formula  space group  system  method  work function [eV]
Cu2LaP2  I4/mmm, No. 139  (1 0 0) surface plane, slab thickness = 11.6 Å  r2SCAN+SOC  3.94
NiTiSi2  -  (100)-oriented film, film thickness ~11 Å, plane indexed on the ordered lattice, Zr replacing the outermost Ti atoms  rev-vdW-DF2  4.42
AlGa2Pd2  P-3m1, No. 164  (0001) surface plane, slab thickness = 10.3 Å  r²SCAN  4.39
PdRhSrP2  I-4m2, No. 119  (1 0 0) surface plane, slab thickness = 4.1 Å  r²SCAN  3.40
Zr3YC2S2  P3m1, No. 156  (11-20) surface plane, slab thickness = 8.6 Å  HSE  2.91
AgInTiS3  Cmcm  (010) surface, 7.6 Å film  r2SCAN+D3(BJ)-ATM  4.40
BaSbAs  P21/m, No. 11  (0 1 0) surface plane, slab thickness = 10.7 Å  r2SCAN+SOC  3.25
Pd2AuZn  Fm-3m  (110) surface, 4.4 Å film  GGA-PBEsol  5.13